Relaxed structures from a DFT study of an As dangling bond (backed by two Ga and one Al) near the interface of Al2O3 on As-terminated GaAs(001)

They can include metastable forms and reference structures, such as a clean host or a free molecule. Learned potentials proposed many of the starting structures, and made any amorphous part.

A reaction's end (Al56As56Ga48H4O78), relaxed in r2SCAN:
242
Lattice="11.3358 0 0 0 11.3358 0 -0.0883 -0.3394 31.3893" pbc="T T T"
As 9.651 3.466 0.078
As 1.635 6.95 0.062
As 3.642 3.546 0.224
As 7.559 7.312 0.292
As 0.874 0.391 0.378
As 10.323 10.01 0.537
As 4.857 10.14 0.743
As 6.568 0.58 0.904
Ga 8.622 5.304 1.397
Ga 11.205 2.512 1.631
Ga 2.708 5.376 1.57
Ga 0.16 8.014 1.644
Ga 5.385 2.67 1.741
Ga 5.907 8.172 1.874
Ga 2.76 10.994 1.888
Ga 8.594 10.942 2.067
As 7.087 3.983 2.975
As 4.266 6.729 3.042
As 9.929 6.699 3.046
As 1.364 3.905 3.083
As 1.433 9.462 3.223
As 4.13 1.167 3.265
As 9.956 1.163 3.284
As 7.168 9.538 3.433
Ga 5.68 5.339 4.49
Ga 11.304 5.301 4.523
Ga 2.736 2.585 4.643
Ga 8.428 2.582 4.555
Ga 2.89 8.079 4.589
Ga 0.033 10.97 4.616
Ga 5.627 11.044 4.647
Ga 8.611 8.05 4.665
As 1.4 1.082 6.044
As 7.072 1.128 6.01
As 9.879 3.939 6.002
As 4.253 3.962 5.985
As 1.419 6.689 5.98
As 7.08 6.697 6.013
As 4.232 9.568 6.017
As 9.963 9.555 6.04
Ga 5.641 2.531 7.42
Ga 11.287 2.491 7.425
Ga 2.831 5.328 7.442
Ga 0.043 8.13 7.425
Ga 5.677 8.162 7.416
Ga 8.499 10.997 7.411
Ga 8.482 5.316 7.46
Ga 2.827 10.994 7.452
As 4.253 1.095 8.845
As 1.395 3.897 8.842
As 9.921 6.748 8.84
As 7.085 9.582 8.84
As 9.895 1.073 8.86
As 7.059 3.908 8.869
As 4.246 6.764 8.85
As 1.417 9.555 8.858
Ga 2.82 2.491 10.272
Ga 8.473 2.489 10.284
Ga -0.025 5.316 10.262
Ga 5.66 5.354 10.272
Ga 2.831 8.162 10.294
Ga 8.502 8.157 10.263
Ga -0.024 10.957 10.262
Ga 5.682 11.024 10.263
As 1.401 1.038 11.655
As 7.097 1.072 11.73
As 4.24 3.946 11.677
As 9.853 3.947 11.691
As 1.398 6.713 11.689
As 7.098 6.744 11.706
As 4.254 9.614 11.669
As 9.88 9.565 11.711
Ga 11.262 2.451 12.994
Ga 5.695 2.57 13.084
Ga 2.811 5.316 13.141
Ga 11.272 8.088 13.091
Ga 5.696 8.221 13.058
Ga 2.844 11.01 13.119
Ga 8.459 5.332 13.22
Ga 8.501 10.982 13.194
As 1.362 3.776 14.42
As 1.389 9.5 14.441
As 9.959 1.096 14.529
As 4.266 1.194 14.469
As 4.301 6.817 14.479
As 7.042 9.548 14.602
As 7.043 3.894 14.667
As 9.912 6.733 14.652
Ga 11.233 5.043 15.897
Ga 2.837 8.18 15.898
Ga 0.12 10.98 15.89
Ga 5.663 11.138 15.896
Ga 2.803 2.502 15.974
Ga 5.491 5.314 16.008
Ga 8.54 2.437 16.072
Ga 8.54 8.229 16.111
As 1.925 6.076 16.997
As 9.589 10.147 17.138
As 3.704 10.201 17.148
As 1.856 0.619 17.387
As 3.703 4.351 17.426
As 7.042 1.027 17.54
As 10.127 3.6 17.498
As 7.047 6.694 17.5
H 5.946 2.114 17.717
H 1.457 6.327 18.413
Al 8.698 5.218 18.588
Al 10.041 9.851 19.409
Al 4.237 10.268 19.498
O 9.739 6.117 19.692
Al 6.393 7.397 19.721
O 10.902 8.339 19.962
O 5.063 8.738 20.023
O 5.299 0.3 20.091
O 8.414 10.151 20.122
O 8.179 4.351 20.159
O 2.571 10.315 20.183
Al 7.261 0.141 20.273
O 2.716 1.998 20.273
O 2.229 7.492 20.258
Al 1.473 0.58 20.416
O 5.466 3.262 20.443
Al 1.191 9.077 20.404
O 0.059 10.662 20.425
O 5.129 6.264 20.471
O 8.241 1.618 20.57
Al 4.432 1.804 20.579
O 0.252 1.975 20.623
O 0.356 4.648 20.653
Al 3.94 7.559 20.718
Al 7.233 3.085 20.824
O 2.841 4.69 20.83
Al 1.551 5.92 20.839
O 7.75 7.757 20.781
Al 9.885 4.766 20.926
Al 9.595 7.43 20.914
Al 1.531 3.278 20.958
Al 4.588 4.711 21.165
Al 9.971 1.674 21.288
Al 7.877 9.253 21.846
O 9.68 3.28 22.076
O 7.192 10.927 22.111
O 9.748 6.066 22.175
O 9.607 8.912 22.151
O 1.062 9.058 22.183
O 1.766 0.621 22.291
O 4.383 1.703 22.351
Al 10.932 10.139 22.382
O 10.127 0.416 22.498
O 3.768 7.728 22.455
O 6.991 2.929 22.607
O 1.363 6.374 22.57
O 1.49 3.453 22.913
O 4.821 4.549 22.888
Al 3.399 0.387 23.033
O 4.164 10.25 22.959
Al 2.082 7.944 23.052
O 6.7 8.519 23.155
Al 4.962 8.812 23.258
Al 5.424 2.617 23.448
Al 8.555 3.067 23.425
Al 1.337 1.803 23.578
Al 7.484 0.221 23.752
Al 1.348 5.061 23.763
Al 9.553 5.93 23.895
O 8.607 1.55 24.234
O 11.2 10.355 24.182
O 5.976 0.908 24.375
O 8.519 4.506 24.395
Al 10.025 0.417 24.519
O 2.726 1.127 24.509
O 8.756 7.378 24.457
O -0.06 1.821 24.606
Al 4.579 5.058 24.645
O 8.644 10.417 24.551
O 11.105 5.357 24.667
O 2.743 5.584 24.728
O 2.091 8.558 24.701
Al 6.772 7.634 24.796
O 4.964 8.2 24.922
O 4.915 3.299 24.954
O 6.303 5.912 25.036
Al 9.111 8.893 25.325
Al 0.781 9.578 25.413
Al 3.554 8.887 25.809
Al 7.516 4.885 25.858
Al 5.556 0.298 25.992
O 4.168 10.536 25.967
Al 2.807 0.544 26.2
O 7.567 8.509 26.244
O 10.712 8.773 26.265
Al -0.052 1.997 26.379
O 10.258 0.547 26.513
O 4.214 5.008 26.538
Al 10.808 5.092 26.47
O 1.743 10.494 26.476
Al 2.748 5.941 26.616
Al 4.74 3.332 26.722
O 9.012 5.626 26.651
O 4.429 1.468 26.836
O 1.676 1.945 26.812
O 6.935 -0.008 26.924
O 6.58 3.784 26.944
O 10.58 3.459 27.023
O 3.162 7.664 27.017
O 1.081 5.522 27.064
Al 7.684 8.397 27.971
Al 11.077 8.723 28.071
Al 10.299 0.325 28.28
O 3.738 3.117 28.406
Al 8.824 5.683 28.431
O 7.389 6.73 28.476
Al 6.914 0.102 28.642
Al 1.692 2.281 28.561
O 0.989 7.651 28.622
O 9.378 8.583 28.597
Al 6.794 3.551 28.72
O 0.137 10.352 28.693
Al 4.425 1.372 28.754
O 11.178 1.791 28.753
O 10.515 5.447 28.809
Al 2.926 7.7 28.848
O 8.462 4.012 28.869
O 2.888 5.825 28.852
O 5.121 -0.254 29.013
O 2.634 0.855 29.049
O 6.219 1.913 28.969
Al 0.962 5.844 29.005
O 8.771 0.005 29.102
Al 10.329 3.506 29.088
O 7.085 9.518 29.215
O 4.81 7.764 29.326
O 2.932 9.444 29.348
O 1.101 3.841 29.369
O 5.667 4.851 29.368
Al 3.915 4.485 29.573
Al 1.718 10.715 29.559
Al 6.094 6.565 29.754
Al 4.728 9.532 29.753
Al 8.78 9.709 29.956
H 1.178 3.791 30.349
H 6.859 0.401 30.836

A reaction's end (Al56As56Ga48H4O78), relaxed in r2SCAN:
242
Lattice="11.3358 0 0 0 11.3358 0 -0.0883 -0.3394 31.3893" pbc="T T T"
As 1.614 6.958 0.094
As 3.618 3.545 0.228
As 7.556 7.335 0.325
As 0.855 0.41 0.388
As 9.473 3.377 0.352
As 10.299 10.031 0.543
As 4.838 10.149 0.745
As 6.553 0.591 0.928
Ga 8.533 5.346 1.535
Ga 2.673 5.36 1.575
Ga 11.197 2.468 1.749
Ga 5.361 2.691 1.741
Ga 0.151 8.043 1.672
Ga 5.876 8.186 1.893
Ga 2.743 11.005 1.895
Ga 8.57 10.939 2.089
As 7.035 3.976 3.05
As 1.352 3.904 3.12
As 4.241 6.72 3.052
As 9.923 6.725 3.091
As 1.421 9.478 3.248
As 4.118 1.173 3.275
As 9.93 1.119 3.359
As 7.144 9.537 3.457
Ga 5.636 5.346 4.535
Ga 8.409 2.575 4.599
Ga 11.287 5.301 4.555
Ga 2.875 8.076 4.6
Ga 2.724 2.572 4.668
Ga 8.585 8.057 4.7
Ga 0.019 10.946 4.671
Ga 5.605 11.046 4.663
As 7.048 1.12 6.04
As 9.865 3.937 6.03
As 4.224 3.956 6.02
As 1.406 6.689 6.001
As 7.058 6.695 6.04
As 4.215 9.565 6.033
As 1.387 1.075 6.073
As 9.942 9.542 6.083
Ga 5.622 2.526 7.445
Ga 11.275 2.486 7.449
Ga 5.658 8.163 7.436
Ga 8.48 10.994 7.439
Ga 2.808 5.325 7.468
Ga 8.463 5.312 7.481
Ga 0.027 8.117 7.453
Ga 2.814 10.986 7.474
As 4.239 1.086 8.866
As 9.881 1.067 8.879
As 1.378 3.891 8.866
As 7.044 3.901 8.887
As 9.905 6.736 8.862
As 4.231 6.76 8.867
As 1.404 9.546 8.876
As 7.068 9.575 8.862
Ga 2.807 2.483 10.288
Ga 8.459 2.482 10.299
Ga 5.647 5.349 10.285
Ga 11.294 5.306 10.281
Ga 8.488 8.149 10.279
Ga 2.817 8.155 10.31
Ga 11.299 10.948 10.276
Ga 5.668 11.017 10.281
As 1.39 1.027 11.666
As 7.087 1.062 11.74
As 4.23 3.938 11.686
As 9.839 3.938 11.704
As 1.387 6.703 11.7
As 7.085 6.734 11.72
As 4.241 9.605 11.682
As 9.871 9.553 11.722
Ga 11.251 2.441 12.999
Ga 5.686 2.561 13.087
Ga 2.8 5.306 13.147
Ga 11.263 8.077 13.101
Ga 5.683 8.212 13.068
Ga 2.833 11 13.13
Ga 8.447 5.323 13.23
Ga 8.492 10.97 13.198
As 1.357 3.761 14.419
As 1.381 9.486 14.449
As 9.952 1.081 14.527
As 4.261 1.185 14.47
As 4.287 6.805 14.486
As 7.035 9.536 14.605
As 7.034 3.88 14.67
As 9.907 6.718 14.657
Ga 11.229 5.024 15.895
Ga 2.829 8.17 15.909
Ga 0.113 10.97 15.89
Ga 5.661 11.13 15.893
Ga 2.796 2.488 15.974
Ga 5.48 5.296 16.004
Ga 8.533 2.417 16.066
Ga 8.536 8.215 16.108
As 1.917 6.055 17.001
As 9.572 10.145 17.125
As 3.704 10.195 17.14
As 1.853 0.607 17.384
As 3.698 4.333 17.426
As 7.04 1.017 17.54
As 10.129 3.568 17.487
As 7.044 6.67 17.479
H 5.944 2.105 17.718
H 1.429 6.281 18.417
Al 8.697 5.191 18.556
Al 10.056 9.852 19.388
Al 4.258 10.265 19.484
O 9.758 6.098 19.633
Al 6.396 7.383 19.693
O 10.918 8.328 19.918
O 5.083 8.732 19.997
O 5.312 0.299 20.089
O 8.197 4.337 20.137
O 8.433 10.151 20.112
O 2.259 7.487 20.213
O 2.595 10.297 20.165
Al 7.272 0.132 20.276
O 2.738 1.986 20.261
Al 1.505 0.556 20.419
Al 1.212 9.062 20.366
O 0.087 10.642 20.397
O 5.487 3.266 20.451
O 5.143 6.259 20.469
O 8.247 1.61 20.585
Al 4.453 1.805 20.581
O 0.277 1.949 20.646
O 0.38 4.634 20.62
Al 3.959 7.562 20.701
O 7.758 7.748 20.736
Al 7.254 3.087 20.834
O 2.865 4.675 20.803
Al 1.581 5.91 20.782
Al 9.6 7.414 20.846
Al 1.554 3.266 20.933
Al 9.906 4.748 20.88
Al 4.603 4.71 21.174
Al 9.985 1.653 21.296
Al 7.887 9.231 21.825
O 9.701 3.273 22.065
O 9.746 6.061 22.105
O 9.613 8.864 22.106
O 1.08 9.034 22.145
O 7.188 10.902 22.099
O 1.841 0.584 22.279
Al 10.934 10.074 22.348
O 4.42 1.723 22.355
O 3.788 7.734 22.437
O 10.126 0.345 22.457
O 1.42 6.368 22.512
O 7.015 2.974 22.619
O 1.529 3.441 22.881
O 4.813 4.554 22.908
Al 2.102 7.94 23.031
O 4.222 10.248 22.96
Al 3.47 0.388 23.052
O 6.722 8.484 23.138
Al 4.989 8.794 23.251
Al 8.587 3.078 23.434
Al 1.4 1.784 23.526
Al 5.449 2.652 23.46
Al 7.467 0.209 23.739
Al 1.399 5.06 23.697
Al 9.574 5.959 23.817
O 8.622 1.526 24.18
O 11.141 10.227 24.158
Al 10.019 0.349 24.434
O 5.971 0.91 24.372
O 8.58 4.533 24.401
O 2.773 1.157 24.509
O -0.022 1.679 24.48
O 11.149 5.417 24.534
O 8.791 7.377 24.451
O 8.617 10.394 24.526
Al 4.612 5.075 24.677
O 2.739 5.565 24.738
O 2.109 8.554 24.682
Al 6.806 7.638 24.796
O 4.985 8.191 24.919
O 5.036 3.336 24.995
O 6.361 5.919 25.06
Al 9.152 8.894 25.319
Al 0.781 9.55 25.41
Al 3.567 8.877 25.799
Al 7.6 4.911 25.881
Al 5.533 0.308 25.992
O 4.156 10.535 25.974
Al 2.789 0.572 26.211
Al -0.067 1.949 26.221
O 7.601 8.504 26.239
Al 10.841 5.029 26.265
O 10.731 8.751 26.292
O 1.722 10.519 26.439
O 10.258 0.501 26.455
O 4.222 5.038 26.536
O 10.531 3.413 26.619
Al 2.715 5.932 26.634
O 9.129 5.643 26.722
O 4.415 1.488 26.833
O 1.605 1.932 26.828
Al 4.813 3.378 26.764
O 6.907 -0.018 26.924
O 6.67 3.853 27.008
O 3.147 7.663 27.012
O 0.981 5.584 27.063
Al 7.69 8.417 27.969
Al 11.089 8.708 28.099
Al 10.244 0.295 28.217
O 3.889 3.183 28.405
Al 8.83 5.687 28.466
O 7.401 6.741 28.481
Al 6.881 0.14 28.638
Al 1.449 2.34 28.573
O 9.368 8.652 28.602
O 1.015 7.641 28.659
O 0.131 10.366 28.68
Al 4.387 1.433 28.756
O 11.018 1.76 28.82
Al 6.884 3.559 28.776
O 2.879 5.794 28.838
Al 2.898 7.717 28.846
O 8.608 4.002 28.95
O 5.085 -0.197 29.037
O 6.266 1.928 28.97
Al 0.991 5.75 29.016
O 8.728 0.018 29.087
O 2.554 0.971 29.05
O 0.766 3.901 29.191
O 7.041 9.518 29.218
O 10.387 5.941 29.277
O 4.785 7.77 29.341
O 2.923 9.485 29.331
O 5.736 4.867 29.432
Al 1.709 10.771 29.535
Al 10.361 3.308 29.578
Al 3.966 4.497 29.598
Al 4.722 9.557 29.743
Al 6.106 6.598 29.769
Al 8.745 9.745 29.958
H 10.386 6.232 30.213
H 6.857 0.398 30.861

A reaction's end (Al56As56Ga48H4O78), relaxed in HSE06:
242
Lattice="11.3358 0 0 0 11.3358 0 -0.0883 -0.3394 31.3893" pbc="T T T"
As 9.691 3.554 0.034
As 3.598 3.555 0.283
As 1.731 7.113 0.341
As 7.564 7.376 0.286
As 0.864 0.411 0.374
As 10.339 10.041 0.561
As 4.862 10.181 0.738
As 6.564 0.611 0.903
Ga 8.637 5.356 1.371
Ga 11.211 2.587 1.609
Ga 5.395 2.724 1.737
Ga 2.772 5.361 1.716
Ga 0.115 8.129 1.851
Ga 5.923 8.22 1.881
Ga 2.766 11.057 1.886
Ga 8.597 10.99 2.072
As 7.109 4.026 2.973
As 1.355 3.921 3.138
As 9.894 6.722 3.102
As 4.303 6.785 3.099
As 4.152 1.208 3.271
As 9.971 1.218 3.275
As 1.467 9.563 3.304
As 7.173 9.587 3.445
Ga 5.714 5.367 4.519
Ga 8.438 2.622 4.559
Ga 11.302 5.335 4.567
Ga 2.907 8.125 4.64
Ga 2.751 2.603 4.673
Ga 8.594 8.098 4.704
Ga 0.025 11.049 4.657
Ga 5.631 11.085 4.661
As 7.082 1.167 6.021
As 4.266 3.996 6.002
As 9.879 3.967 6.032
As 1.425 6.727 6.007
As 1.409 1.125 6.089
As 7.085 6.732 6.053
As 4.251 9.612 6.053
As 9.967 9.6 6.062
Ga 5.651 2.562 7.438
Ga 0.045 8.168 7.448
Ga 8.5 11.036 7.432
Ga 11.291 2.53 7.461
Ga 8.489 5.345 7.492
Ga 2.839 5.358 7.464
Ga 5.681 8.195 7.453
Ga 2.833 11.025 7.486
As 4.263 1.127 8.868
As 9.898 1.103 8.886
As 1.404 3.931 8.87
As 7.064 3.934 8.895
As 4.249 6.793 8.877
As 9.93 6.779 8.863
As 1.421 9.583 8.885
As 7.093 9.616 8.866
Ga 2.825 2.518 10.296
Ga 8.475 2.514 10.311
Ga -0.019 5.345 10.288
Ga 5.663 5.378 10.296
Ga 2.831 8.186 10.321
Ga 8.507 8.184 10.285
Ga -0.023 10.983 10.286
Ga 5.685 11.052 10.288
As 1.406 1.061 11.674
As 4.245 3.969 11.7
As 9.857 3.973 11.714
As 1.403 6.735 11.717
As 7.104 6.765 11.725
As 4.255 9.64 11.691
As 9.884 9.588 11.733
As 7.101 1.092 11.756
Ga 11.262 2.469 13.013
Ga 5.697 2.588 13.105
Ga 11.27 8.107 13.112
Ga 5.7 8.242 13.072
Ga 2.843 11.031 13.143
Ga 2.815 5.334 13.165
Ga 8.458 5.352 13.244
Ga 8.503 10.998 13.218
As 1.367 3.789 14.437
As 9.963 1.108 14.549
As 4.267 1.211 14.49
As 4.308 6.834 14.492
As 1.389 9.515 14.46
As 7.045 9.559 14.622
As 7.047 3.906 14.688
As 9.912 6.752 14.673
Ga 11.228 5.053 15.906
Ga 2.84 8.192 15.905
Ga 0.115 10.986 15.913
Ga 5.667 11.15 15.911
Ga 2.8 2.512 15.994
Ga 5.496 5.329 16.018
Ga 8.54 2.44 16.092
Ga 8.542 8.244 16.134
As 1.934 6.081 16.989
As 3.695 10.218 17.147
As 9.558 10.188 17.152
As 1.865 0.616 17.401
As 3.699 4.374 17.429
As 10.142 3.596 17.505
As 7.055 6.689 17.508
As 7.037 1.036 17.558
H 5.939 2.121 17.729
H 1.476 6.353 18.403
Al 8.696 5.197 18.584
Al 10.022 9.829 19.416
Al 4.222 10.239 19.498
O 9.724 6.099 19.695
Al 6.374 7.374 19.727
O 10.88 8.318 19.956
O 5.038 8.704 20.009
O 5.294 0.263 20.093
O 8.179 4.312 20.141
O 8.389 10.109 20.119
O 2.214 7.464 20.248
O 2.554 10.282 20.173
Al 7.259 0.108 20.281
O 2.714 1.966 20.274
Al 1.467 0.547 20.416
O 5.466 3.221 20.421
Al 1.17 9.051 20.403
O 0.048 10.632 20.424
O 5.108 6.236 20.46
O 8.251 1.577 20.565
Al 4.43 1.768 20.577
O 0.247 1.938 20.611
O 0.344 4.609 20.627
Al 3.923 7.53 20.715
Al 7.238 3.044 20.803
O 2.827 4.656 20.817
Al 1.536 5.883 20.8
O 7.72 7.727 20.799
Al 1.519 3.241 20.947
Al 9.873 4.74 20.917
Al 9.571 7.406 20.916
Al 4.579 4.67 21.131
Al 9.974 1.638 21.29
Al 7.853 9.219 21.861
O 9.679 3.249 22.062
O 9.586 8.882 22.145
O 7.193 10.9 22.113
O 9.714 6.037 22.165
O 1.046 9.027 22.177
O 1.763 0.596 22.286
O 4.388 1.672 22.346
O 3.75 7.698 22.449
Al 10.917 10.098 22.384
O 10.136 0.382 22.502
O 1.309 6.345 22.514
O 6.997 2.879 22.58
O 4.836 4.491 22.847
O 1.461 3.416 22.892
Al 3.392 0.369 23.024
Al 2.057 7.887 23.024
O 4.119 10.218 22.96
O 6.658 8.511 23.178
Al 4.916 8.79 23.287
Al 5.438 2.589 23.434
Al 8.552 3.036 23.407
Al 1.329 1.77 23.57
Al 7.5 0.204 23.743
Al 1.294 5.032 23.699
Al 9.504 5.911 23.884
O 8.626 1.525 24.225
O 11.181 10.293 24.191
O 6.003 0.911 24.361
O 8.46 4.486 24.351
Al 10.031 0.38 24.527
O 2.728 1.113 24.496
O 8.736 7.37 24.453
O -0.045 1.761 24.615
Al 4.589 5.027 24.577
O 11.066 5.328 24.621
O 2.753 5.582 24.569
O 8.64 10.394 24.556
O 2.039 8.442 24.684
Al 6.72 7.649 24.822
O 4.965 3.3 24.945
O 6.264 5.916 25.008
O 4.905 8.22 24.956
Al 9.104 8.867 25.33
Al 0.76 9.487 25.399
Al 7.468 4.867 25.818
Al 3.458 8.983 25.832
Al 5.597 0.343 25.994
O 4.235 10.575 25.952
Al 2.846 0.517 26.178
O 7.565 8.495 26.261
O 10.71 8.722 26.294
Al -0.035 1.94 26.393
Al 10.782 5.073 26.439
Al 2.735 6.027 26.355
O 1.905 10.314 26.381
O 10.288 0.477 26.508
O 4.135 5.013 26.462
O 8.963 5.58 26.582
Al 4.724 3.365 26.72
O 4.445 1.495 26.825
O 1.69 1.828 26.821
O 6.97 0.036 26.927
O 10.598 3.427 26.949
O 1.118 5.572 26.875
O 6.539 3.822 26.962
O 3.14 7.661 26.996
Al 7.703 8.377 27.986
Al 11.095 8.65 28.112
Al 10.311 0.273 28.28
O 3.78 3.131 28.412
Al 8.814 5.625 28.359
O 7.408 6.71 28.479
Al 6.927 0.099 28.641
Al 1.693 2.315 28.561
O 10.541 5.484 28.602
O 9.391 8.57 28.628
Al 4.441 1.376 28.73
O 11.182 1.74 28.72
Al 6.796 3.552 28.733
Al 1.039 5.671 28.729
O 0.998 7.548 28.672
O 0.186 10.304 28.664
Al 2.921 7.666 28.822
O 8.469 4 28.869
O 5.127 -0.262 28.992
O 6.23 1.906 28.981
Al 10.525 3.515 29.043
O 2.864 5.831 29.014
O 8.787 -0.031 29.119
O 2.654 0.876 29.073
O 1.047 3.87 29.095
O 7.087 9.505 29.21
O 4.807 7.756 29.322
O 5.657 4.848 29.41
O 2.924 9.417 29.351
Al 3.896 4.465 29.621
Al 1.74 10.727 29.56
Al 6.1 6.561 29.748
Al 4.728 9.525 29.736
Al 8.771 9.681 29.98
H 6.853 0.421 30.835
H 0.64 5.834 31.029

A reaction's end (Al56As56Ga48H4O78), relaxed in HSE06:
242
Lattice="11.3358 0 0 0 11.3358 0 -0.0883 -0.3394 31.3893" pbc="T T T"
As 1.646 6.947 0.028
As 9.648 3.479 0.074
As 3.633 3.542 0.211
As 7.587 7.359 0.28
As 0.867 0.391 0.372
As 10.333 10.025 0.531
As 4.865 10.153 0.739
As 6.566 0.58 0.898
Ga 8.633 5.33 1.382
Ga 11.214 2.533 1.622
Ga 2.72 5.385 1.553
Ga 0.169 8.019 1.617
Ga 5.389 2.682 1.725
Ga 5.917 8.183 1.865
Ga 2.763 11.002 1.877
Ga 8.598 10.951 2.058
As 7.094 3.998 2.955
As 4.273 6.738 3.027
As 9.94 6.713 3.034
As 1.376 3.919 3.071
As 4.137 1.176 3.25
As 1.435 9.467 3.206
As 9.966 1.175 3.27
As 7.172 9.551 3.427
Ga 8.432 2.595 4.54
Ga 5.686 5.347 4.479
Ga 11.311 5.311 4.514
Ga 2.743 2.593 4.634
Ga 2.897 8.089 4.577
Ga 0.038 10.977 4.602
Ga 5.631 11.056 4.637
Ga 8.619 8.061 4.656
As 1.405 1.089 6.035
As 7.078 1.139 6
As 9.884 3.949 5.992
As 4.26 3.972 5.977
As 1.426 6.699 5.972
As 7.086 6.705 6.003
As 4.238 9.578 6.009
As 9.97 9.567 6.033
Ga 5.647 2.54 7.414
Ga 11.292 2.499 7.418
Ga 2.837 5.337 7.437
Ga 0.05 8.14 7.419
Ga 5.683 8.171 7.41
Ga 2.832 11.003 7.447
Ga 8.504 11.009 7.405
Ga 8.488 5.324 7.455
As 4.259 1.104 8.841
As 1.4 3.904 8.838
As 4.252 6.773 8.847
As 9.928 6.757 8.836
As 7.09 9.592 8.837
As 9.9 1.082 8.858
As 7.065 3.916 8.867
As 1.422 9.564 8.857
Ga 2.825 2.499 10.272
Ga 8.478 2.497 10.285
Ga -0.019 5.323 10.261
Ga 5.666 5.362 10.272
Ga 2.835 8.17 10.294
Ga 8.509 8.166 10.261
Ga -0.02 10.966 10.263
Ga 5.687 11.032 10.262
As 1.407 1.046 11.658
As 7.102 1.077 11.733
As 4.245 3.953 11.679
As 9.858 3.957 11.694
As 1.404 6.72 11.692
As 7.107 6.75 11.706
As 4.258 9.624 11.672
As 9.884 9.574 11.714
Ga 11.265 2.458 12.999
Ga 5.701 2.575 13.088
Ga 2.817 5.322 13.146
Ga 11.274 8.095 13.094
Ga 5.705 8.23 13.056
Ga 2.847 11.018 13.126
Ga 8.463 5.339 13.228
Ga 8.506 10.989 13.202
As 1.367 3.783 14.427
As 1.391 9.506 14.447
As 9.965 1.101 14.54
As 4.271 1.2 14.478
As 4.313 6.824 14.477
As 7.047 9.552 14.611
As 7.05 3.895 14.676
As 9.914 6.743 14.661
Ga 11.234 5.051 15.902
Ga 2.844 8.182 15.891
Ga 0.12 10.98 15.904
Ga 5.668 11.142 15.906
Ga 2.805 2.507 15.981
Ga 5.499 5.32 16.009
Ga 8.546 2.438 16.088
Ga 8.544 8.237 16.126
As 1.942 6.079 16.984
As 3.695 10.212 17.146
As 9.563 10.182 17.146
As 1.868 0.615 17.395
As 3.703 4.366 17.421
As 10.138 3.603 17.51
As 7.053 6.689 17.509
As 7.041 1.03 17.557
H 5.946 2.117 17.733
H 1.501 6.365 18.399
Al 8.701 5.211 18.597
Al 10.029 9.848 19.416
Al 4.222 10.259 19.498
O 9.734 6.112 19.707
Al 6.379 7.387 19.729
O 10.886 8.338 19.961
O 5.042 8.722 20.014
O 5.287 0.29 20.095
O 8.402 10.143 20.125
O 8.181 4.34 20.162
O 2.556 10.297 20.183
Al 7.257 0.136 20.274
O 2.71 1.988 20.285
O 2.213 7.472 20.274
Al 1.47 0.568 20.431
Al 1.175 9.066 20.413
O 0.052 10.652 20.437
O 5.462 3.25 20.452
O 5.116 6.256 20.483
O 8.24 1.609 20.577
Al 4.426 1.792 20.589
O 0.249 1.963 20.635
O 0.354 4.638 20.667
Al 3.926 7.55 20.723
Al 7.234 3.076 20.826
O 2.836 4.675 20.846
O 7.735 7.752 20.787
Al 9.88 4.762 20.935
Al 1.549 5.902 20.867
Al 9.581 7.425 20.922
Al 1.525 3.265 20.974
Al 4.582 4.698 21.174
Al 9.967 1.667 21.296
Al 7.868 9.25 21.846
O 9.673 3.272 22.078
O 9.594 8.904 22.149
O 7.187 10.921 22.11
O 9.741 6.06 22.184
O 1.046 9.042 22.188
O 1.769 0.614 22.3
O 4.38 1.699 22.36
Al 10.92 10.127 22.381
O 10.124 0.407 22.502
O 3.761 7.729 22.458
O 6.988 2.924 22.606
O 1.362 6.363 22.589
O 1.48 3.444 22.926
O 4.817 4.529 22.896
Al 3.4 0.386 23.048
O 4.15 10.244 22.965
Al 2.077 7.937 23.054
O 6.689 8.52 23.161
Al 4.952 8.812 23.267
Al 5.42 2.626 23.444
Al 8.548 3.06 23.424
Al 1.331 1.792 23.58
Al 7.479 0.216 23.749
Al 1.343 5.051 23.78
Al 9.548 5.92 23.904
O 8.604 1.542 24.227
O 11.187 10.34 24.181
O 5.974 0.898 24.371
O 8.51 4.498 24.394
Al 10.017 0.404 24.507
O 2.716 1.127 24.517
O 8.755 7.372 24.459
O 8.639 10.413 24.547
O -0.066 1.803 24.604
Al 4.576 5.047 24.654
O 11.097 5.342 24.677
O 2.742 5.565 24.737
O 2.082 8.548 24.701
Al 6.765 7.635 24.797
O 4.957 8.203 24.927
O 4.941 3.296 24.962
O 6.3 5.913 25.032
Al 9.108 8.889 25.318
Al 0.774 9.568 25.41
Al 3.539 8.888 25.811
Al 7.509 4.884 25.853
Al 5.545 0.294 25.987
O 4.161 10.533 25.962
Al 2.803 0.534 26.204
O 7.57 8.505 26.24
O 10.706 8.772 26.265
Al -0.065 1.981 26.37
O 10.25 0.538 26.516
O 4.221 5.006 26.529
Al 10.806 5.078 26.483
O 1.75 10.473 26.466
O 9.009 5.609 26.643
Al 2.756 5.934 26.63
Al 4.757 3.332 26.728
O 4.418 1.46 26.826
O 1.652 1.916 26.834
O 6.919 -0.019 26.918
O 10.586 3.442 27.032
O 6.585 3.793 26.952
O 3.161 7.662 27.019
O 1.082 5.516 27.059
Al 7.688 8.397 27.964
Al 11.074 8.722 28.069
Al 10.281 0.307 28.28
O 3.83 3.127 28.397
Al 8.818 5.673 28.418
O 7.397 6.731 28.469
Al 6.906 0.099 28.631
Al 1.61 2.226 28.581
O 0.985 7.646 28.612
O 9.377 8.587 28.596
Al 4.431 1.381 28.741
Al 6.788 3.55 28.725
O 0.139 10.349 28.689
O 11.139 1.774 28.778
O 10.514 5.436 28.783
O 2.893 5.815 28.828
O 8.457 4.011 28.873
Al 2.924 7.694 28.852
O 5.116 -0.248 29.014
O 6.238 1.902 28.961
Al 0.964 5.836 28.982
O 8.756 -0.011 29.1
O 2.631 0.861 29.057
Al 10.314 3.506 29.088
O 7.074 9.508 29.204
O 4.807 7.762 29.332
O 2.933 9.44 29.349
O 1.107 3.818 29.356
O 5.685 4.864 29.394
Al 3.931 4.486 29.562
Al 1.722 10.707 29.561
Al 4.731 9.532 29.747
Al 6.107 6.58 29.756
Al 8.763 9.696 29.96
H 1.194 3.786 30.332
H 6.854 0.405 30.832
